Simulation summary

With isotropic Eliashberg theory in PBEsol, we obtain for BCaRh6Si3 (space group P-6m2) an isotropic Eliashberg Tc of 0.0 K.

Calculations on calcium palladium platinum germanide (CaPdPtGe2) (space group I-4m2) with r²SCAN yield a ⟨ε2^inter⟩ (λ = 800–2500 nm) of 28.3, a mean absorption cross section per unit volume of a small sphere in water at wavelengths from 700 to 1350 nm of 6.3 μm² per μm³ and a mean absorption cross section per unit volume of a small sphere in water at wavelengths from 400 to 700 nm of 28.8 μm² per μm³.

Calculations on Cl4I2Pb3 (space group P-3m1) with r2SCAN, of the electrons alone, at long wavelengths yield a birefringence Δn of 0.158 and an index of refraction (n) of 2.167.

With r²SCAN, we obtain for BrClSn (space group P3m1) a V/N of 33.6 Å³ per atom.

With r2SCAN+rVV10, we obtain for intermetallic YPtBi (space group F-43m) a heat of formation of -1.16 eV atom⁻¹.

Calculations on lithium zinc silicide (Li4Zn5Si3) (space group P3m1) with r2SCAN+rVV10 yield a solar absorption efficiency of a flat surface of 44 %, a plasmonic quality factor −ε1/ε2 at 633 nm of 0.00, a R at 633 nm of 53 %, a T_vis (daylight, 10 nm thick film) of 16 % and a polarization contrast in reflectance at 633 nm of 26 points.

Calculations on beryllium gold scandium sulfide (BeAuScS3) (space group P3m1) with HSE yield a computed Eg (direct) of 2.49 eV.

Calculations on Bi2Te3-type In2Te3 with rev-vdW-DF2 yield a heat of formation of -0.25 eV atom⁻¹. Experiment gives In2Te3 (F-43m) a formation enthalpy of -47.4 kcal/mol, or -0.411 eV/atom (298 K, combustion calorimetry).

Calculations on intermetallic AuCdSn (space group F-43m) with GGA-PBEsol yield a 300 K nanowire resistivity for a square cross section 8 nm on a side of 21.7 μΩ-cm.

Calculations on ZnBe2I4Br2 (space group Ibam) with r2SCAN+rVV10 yield a conduction-band density of states effective mass of 1.29 m₀, a smallest principal value of the conduction-band effective mass tensor of 1.16 m₀, a largest principal value of the conduction-band effective mass tensor of 1.67 m₀, a splitting between the lowest and next conduction bands at the conduction band minimum of 0.61 eV, a hole density-of-states effective mass of 9.70 m₀ and a hole effective mass in the lightest direction of 1.07 m₀.

With r²SCAN, we obtain for AsF6Na (space group Cm) a computed Eg (direct) of 6.42 eV.

With r2SCAN+rVV10, we obtain for lithium silver telluride (Li3AgTe2) (space group P-4m2) a computed VBM–CBM gap of 2.23 eV.

Calculations on strontium niobium oxide (SrNb6O) (space group P4/nmm) with r2SCAN+rVV10 yield a computed VBM–CBM gap of 0.00 eV.

With r²SCAN, we obtain for intermetallic LiZrNi2 (space group Fm-3m) a computed VBM–CBM gap of 0.00 eV.

With phonons alone in PBEsol, at 300 K, we obtain for N3OTi4 (space group Pm-3m) an electron λ_mfp(300 K) of 2.7 nm.

With a switching path (energies and Berry phases in r2SCAN+rVV10), we obtain for CrO(OH) (space group Cmc21) an ideal switching field of 38.9 MV/cm.